harmonic transition-state theory on optB88-vdW//rev-vdW-DF2 run on surface reaction Si2H6(ads) → 2 SiH3(ads) on Co/Si-terminated CoSi(100) with 4.3 PF3 per nm² coadsorbed, in-plane cell area 1.17 nm² (remark: the same calculation in rev-vdW-DF2 missed its lab check on clean surfaces' barriers; the barrier may be too high, as the path starts above the reactants' lowest state; a lower path, on which other bonds change too, may exist) finished: 200 °C forward rate constant, log10(k/s⁻¹) = -10.6, 300 °C forward rate constant, log10(k/s⁻¹) = -6.8, 400 °C forward rate constant, log10(k/s⁻¹) = -4.2, log₁₀(k_−1/s⁻¹), reverse step, per site with θ = 1 for each reacting adsorbate, T = 300 °C = -9.3, log10 γ (reaction probability per gas-phase collision with the surface, no blocking by the layer, 300 °C) = -13.6
harmonic transition-state theory on rev-vdW-DF2 run on the reaction cyclo[CCCH2CH2CCHCH2CH]* + O* → cyclo[CCCH2CH2CCCH2CH]* + OH* on Ir(100) (remark: this method missed its lab check on barriers) finished: log10 of the forward rate constant in s⁻¹ at 200 °C, per site at unit coverages = 1.6, log10 of the forward rate constant in s⁻¹ at 300 °C, per site at unit coverages = 3.6, log10 of the forward rate constant in s⁻¹ at 400 °C, per site at unit coverages = 5.1, log₁₀(k_−1/s⁻¹), reverse step, per site with θ = 1 for each reacting adsorbate, T = 300 °C = -1.4